compound & symmetry & system & theory & remark & result & measured \\
\hline
ZrWN2 & P-6m2 & at 7.5 GPa & r2SCAN meta-GGA & - & density of states within about 0.2 eV of the Fermi level 0.155 states/eV per atom & - \\
KTiOTe & Pmm2, no. 25 & -1% biaxial strain in the (010) plane & DFT (PBE) & - & longest distance from Ti to its first shell of neighbours 1.925 Å; strain normal to the (010) plane 0.869 % & - \\
Ti$_2$ZrVSi$_4$ & Pmmm, no. 47 & - & PET-OMAD-S (machine-learned potential) & - & shear modulus (Hill average) 50.90 GPa; Young's modulus (Hill average) 135.7 GPa; Poisson's ratio (Hill average) 0.333; longitudinal speed of sound in a polycrystal 6.387 km/s; transverse speed of sound in a polycrystal 3.196 km/s; elastic Debye temperature 436.8 K & - \\
Ir2Pd4Ge2Si & Pm & - & PET-OMat-S (machine-learned potential) & - & volume 15 Å³ per atom & - \\
WReO$_6$ & P4/mmm, no. 123 & - & PET-MAD-S 1.6 (machine-learned potential) & - & lowest optical phonon at the zone centre (negative if imaginary) -59.00 cm⁻¹ & - \\
MgO & P4$_2$/mnm, no. 136 & on the lattice of ZnO & DFT (PBEsol) & - & shear modulus (Hill average) 37.36 GPa; Young's modulus (Hill average) 101.1 GPa; elastic constant C11 129.4 GPa; elastic constant C12 99.76 GPa; elastic constant C13 97.06 GPa & unstrained MgO (Fm-3m): shear modulus = 128 GPa (recommended reference value G0, fully dense); unstrained MgO (cubic, Fm-3m): Young's modulus = 320 GPa \\
ordered Sn$_{0.5}$Si$_{0.5}$O$_2$ & P2, no. 3 & - & DFT-LDA & - & calculated band gap 2.5 eV & - \\
In$_6$Al$_2$N$_7$As & Cm, no. 8 & +2.25% shear strain between [001] and [010] & DFT (PBE) & - & density of states within about 0.4 eV of the Fermi level 0.059 states/eV per atom; energy relative to the unstrained cell 1.099 meV/atom; shear stress 0.981 GPa & - \\
CaMgC$_2$O$_6$ & R$\bar{3}$, no. 148 & on the lattice of CaCdC2O6 & DFT (PBEsol) & - & calculated smallest direct gap 5.359 eV & - \\
HfSnS$_4$ & - & 2D sheet & HSE06 hybrid DFT & - & calculated smallest direct gap 1.959 eV & - \\
LuFeO$_3$ & P6$_3$cm, no. 185 & - & DFT (PBE) & doubtful & density of states within about 0.4 eV of the Fermi level 0.512 states/eV per atom; spin polarisation near the Fermi level -7.71 % & - \\
NaLiHgTe$_2$ & P$\bar{4}$m2, no. 115 & - & DFT (PBEsol) & - & mean electron mass 0.06 electron masses & - \\